DFT results

| Formula | System | Functional | Remark | B 1s binding energy shift relative to defect-free bulk in the initial-state approximation (single atom 3.5 Å from the defect centre) [eV] | B 1s binding energy shift relative to defect-free bulk in the initial-state approximation (single atom 3.9 Å from the defect centre) [eV] |
|---|---|---|---|---|---|
| hexagonal BN | silicon-vacancy pair (Si_B–Vac_B), at the measured lattice, charge 0 | r²SCAN | such values missed their lab check, which had only other elements | -0.43 | -0.06 |